Simulation summary

| crystal | symmetry | system | theory | remark | result |
|---|---|---|---|---|---|
| ordered MoS1.25Se0.75 | P3m1, trigonal | W dopant on a Mo site (site 1 of 4), 1 in 12 | DFT-LDA | doubtful: it includes the strain energy of another functional's geometry | substitutional energy 0.27 eV |
| (110) cubic indium nitride surface | - | 5.4 Å film | TPSS | doubtful: it includes the strain energy of another functional's geometry | surface formation energy 1.38 J/m2 |